Task: estimate the PBE result for potassium indium oxide (KInO2) in I-42d (compare: structure).
Answer: volume per atom (PBE) 18.89 Å³/atom and formation energy ΔEf at the Perdew–Burke–Ernzerhof level -1.505 eV per atom

Task: estimate the PBE result for cesium manganese chloride (CsMnCl3) in R-3m.
Answer: formation energy -1.54 eV per atom
Experimentally, CsMnCl3 (R-3m) has a formation enthalpy of -228.8 kcal/mol (CsMnCl3-I, rhombohedral, 298 K, solution calorimetry).